Simulation summary

| Crystal | Space group | Case | Method | Result |
|---|---|---|---|---|
| BaSrAlTaO6 | F-43m, cubic | - | HSE06 | formation energy -3.1 eV per atom |
| SrIr2O6 | P-31m, trigonal | (10-11) surface | r2SCAN | surface energy 0.9 J/m² |